{"formula": "Cd5Ga2Se8", "sg": "I-4m2, tetragonal", "xc": "r2SCAN+rVV10", "electron mass m* in the basal (ab) plane [m₀]": 0.13, "electron effective mass along c [m₀]": 0.15}
{"formula": "EuBiSb", "sg": "Cmcm, orthorhombic", "xc": "r2SCAN+rVV10", "number of 5d electrons per europium atom in filled states": 1.8, "number of 4f electrons per europium atom in filled states": 6.8, "centroid of the occupied Eu 4f PDOS (EF = 0) [eV]": -0.44, "number of 6s electrons per bismuth atom in filled states": 1.7, "centroid of the occupied Bi 6s PDOS (EF = 0) [eV]": -10.79, "number of 6p electrons per bismuth atom in filled states": 3.2}
{"formula": "LiBaPd2Ge2", "sg": "P-3m1, trigonal", "xc": "r2SCAN meta-GGA", "abs. cross section per particle volume (small sphere in water, 400–700 nm) [μm²/μm³]": 32, "abs. cross section per particle volume (small sphere in water, 700–1350 nm) [μm²/μm³]": 7.5}
{"formula": "ScNiRuIn", "sg": "F-43m, cubic", "xc": "r2SCAN meta-GGA", "number of 5s electrons per indium atom in filled states": 1.1, "centroid of the occupied In 5s PDOS (EF = 0) [eV]": -6.66, "number of 5p electrons per indium atom in filled states": 2.4, "centroid of the occupied In 5p PDOS (EF = 0) [eV]": -3.27}